| formula | system | method | remark | result |
|---|---|---|---|---|
| reaction RuCp(CO)2* → Ru(CO)2* + (Cp)* on Ru(10-15) | - | r2SCAN+rVV10//rev-vdW-DF2 | the same calculation in rev-vdW-DF2 missed its lab check | energy barrier for the surface reaction from the adsorbed initial state 0.38 eV |
| Al(CH₃)F₂* → AlF₂* + CH₃* on Mo(111) | - | r2SCAN+rVV10//rev-vdW-DF2 | the same calculation in rev-vdW-DF2 missed its lab check | energy barrier for the surface reaction from the adsorbed initial state 0.65 eV; ETS relative to the gas-phase reactant -2.95 eV |
| (CH₃)₃CNH₂* → CH₃C(CH₂)(CH₃)NH₂* + H* on Ir(111) precovered with 11.6 F/nm² | surface cell area 1.03 nm² | RPBE//rev-vdW-DF2 | - | energy barrier for the surface reaction from the adsorbed initial state 0.60 eV; change in apparent activation energy relative to the clean surface, both measured from the gas phase -1.33 eV |
| reaction Al(iPr-amd)I* → Al(iPr-amd)* + I* on Al/Ni-terminated NiAl(110) | iPr-amd: N,N'-diisopropylacetamidinate | optB88-vdW//rev-vdW-DF2 | the same calculation in rev-vdW-DF2 missed its lab check; a bond is so stretched that an adsorbate may be little more than its pieces | energy barrier for the surface reaction from the adsorbed initial state 0.13 eV |
| the reaction Ti(CH3CH(CH3)O)3N* → Ti(CH3CH(CH3)O)3* + N* on N/Ti-terminated TiN(100) | - | optB88-vdW//rev-vdW-DF2 | the same calculation in rev-vdW-DF2 missed its lab check; the saddle has no imaginary mode on a rigid slab | energy barrier for the surface reaction from the adsorbed initial state 2.53 eV |
| *SiHF₂ → *SiHF + *F over Rh(111) | - | RPBE//rev-vdW-DF2 | - | energy barrier for the surface reaction from the adsorbed initial state 1.37 eV |
| the reaction C2H5* → CH3* + CH2* on Si-terminated NiSi2(111) | - | optB88-vdW//rev-vdW-DF2 | the same calculation in rev-vdW-DF2 missed its lab check | energy barrier for the surface reaction from the adsorbed initial state 2.64 eV |
| reaction cyclo[CCHCHCHCHCH]* → CHCHCHCHCHC* on Si-terminated C49-TiSi2(021) (axes a < c < b) | - | rev-vdW-DF2 | this method missed its lab check | energy barrier for the surface reaction from the adsorbed initial state 1.13 eV |
| Mo(NH₃)F₂* dissociation to MoF₂* + NH₃* on β-Mo₂N(001) (Mo/N termination) | - | r2SCAN+rVV10//rev-vdW-DF2 | the same calculation in rev-vdW-DF2 missed its lab check | energy barrier for the surface reaction from the adsorbed initial state 0.72 eV |
| SiHBr* → SiBr* + H* on the Si-terminated (101̄1) surface of hexagonal MoSi₂ | - | optB88-vdW//rev-vdW-DF2 | the same calculation in rev-vdW-DF2 missed its lab check | energy barrier for the surface reaction from the adsorbed initial state 0.19 eV |
| the reaction COH* → CO* + H* on Al/Co-terminated CoAl(110) | - | rev-vdW-DF2 | this method missed its lab check | energy barrier for the surface reaction from the adsorbed initial state 0.89 eV |
| formation of adsorbed EtCp and SiH₂ from adsorbed cyclo[C(CH₂CH₃)(SiH₂)CHCHCHCH] on nickel-terminated delta-Ni₂Si(100) (axis convention b < a < c) | - | r2SCAN+rVV10//rev-vdW-DF2 | the same calculation in rev-vdW-DF2 missed its lab check | energy barrier for the surface reaction from the adsorbed initial state 1.07 eV |